formula	space group	theory	net magnetization [μB/atom]
La<sub>2</sub>HfZrTa<sub>2</sub>O<sub>12</sub>	Pc, No. 7	r²SCAN	0.0
Sc<sub>2</sub>HfGeSe<sub>6</sub>	C2/m, No. 12	r²SCAN	0.0